Simulation summary

With LAK on r2SCAN geometries, we obtain for an In atom (with a share of the trapped electrons; neighbours O at 2.12, 2.35 and 2.44 Å; nearest metal Zn at 2.85 Å; 2.89 Å from the defect) at interstitial H (charge -1; as a hydroxyl; nearest metals Zn at 2.3 Å, Zn at 2.5 Å, Zn at 2.6 Å, In at 2.9 Å and Zn at 2.9 Å) in amorphous indium gallium zinc oxide with an atomic ratio of In:Ga:Zn = 1:1:2 (remark: such values missed their lab check, which had only other elements; a learned potential made the glass; it may ionize in a larger cell; metals trap two of the electrons, and in HSE06 such forms are almost never as stable as charge +1; includes a lasting rearrangement of the glass) a quadrupole coupling C_Q of ¹¹⁵In of -378 MHz and a field-gradient asymmetry η of 0.19.
With LAK on r2SCAN geometries, we obtain for an In atom (bonded to 6 O at 2.13 to 2.46 Å) in amorphous indium gallium zinc oxide with an atomic ratio of In:Ga:Zn = 2:1:2 (non-defective cell, melt-quench realization 1) (remark: such values missed their lab check, which had only other elements; a learned potential made the glass) a quadrupole coupling C_Q of ¹¹⁵In of 121 MHz.
With HSE06 on r2SCAN geometries, we obtain for an In atom (bonded to 5 O; 3.27 Å from the defect) at an O vacancy holding one H (charge +1; as H on metal; the missing O was bonded to 1 In, 1 Ga and 1 Zn; nearest metals Ga at 2.0 Å, Zn at 2.0 Å, In at 2.2 Å, In at 3.2 Å and In at 3.3 Å) in amorphous indium gallium zinc oxide with an atomic ratio of In:Ga:Zn = 4:2:3 (remark: such values missed their lab check, which had only other elements; a learned potential made the glass; includes a lasting rearrangement of the glass) a quadrupole coupling C_Q of ¹¹⁵In of -220 MHz.
With LAK on r2SCAN geometries, we obtain for an In atom (bonded to 6 O; 3.40 Å from the defect) at an O vacancy holding two H (charge 0; as two H on metals; the missing O was bonded to 2 In and 1 Zn; nearest metals In at 2.1 Å, In at 2.1 Å, Zn at 2.2 Å, In at 3.2 Å and Zn at 3.2 Å) in amorphous indium gallium zinc oxide with an atomic ratio of In:Ga:Zn = 5:1:3 (remark: such values missed their lab check, which had only other elements; a learned potential made the glass; the sign means little, as η is near 1) a quadrupole coupling C_Q of ¹¹⁵In of -141 MHz.